Formula, Space group, Functional, Remark, Result
ordered Cd0.8Hg0.2S0.6Te0.4, #8, r²SCAN, doubtful, hole effective mass mh* harmonically averaged over directions 0.211 m₀
Ga2Se2Te3, #12, LDA, -, hole effective mass mh* harmonically averaged over directions 0.440 m₀
V4O2H7F, P1, r²SCAN, doubtful, hole effective mass mh* harmonically averaged over directions 1.871 m₀
WMo2S3Te3, Cm, rVV10, -, hole effective mass mh* harmonically averaged over directions 0.957 m₀; Voigt–Reuss–Hill shear modulus 30.71 GPa; polycrystalline Young's modulus (Hill) 76.83 GPa; Hill-averaged Poisson ratio 0.251